First-principles data

Crystal & Theory & Remark & Impurity–vacancy binding energy [eV] & Impurity–vacancy exchange barrier [eV] & Overall activation energy for diffusion of solute atoms [eV] & log₁₀ solute diffusivity (cm²/s) \\
\hline
Sb in Cu at 750 °C and +1 GPa & LDA & positive pressure is hydrostatic tension & 0.589 & 0.487 & 1.62 & -9.975 \\